First-principles data

When the (110) surface plane of SnSi2 (No. 74) (3.9-Å-thick slab passivated with hydrogen) is calculated with rev-vdW-DF2, the E_vac − E_CBM is 2.67 eV.
When the (100) surface plane of Ga2AlPAs2 (No. 119) (film thickness 4.0 Å) is calculated with PW91, the E_vac − E_CBM is 3.78 eV.